{"compound": "Pt5InAs", "space_group": "P4/mmm", "method": "r²SCAN", "N(E) within ~0.2 eV of EF [states/eV per atom]": 0.159}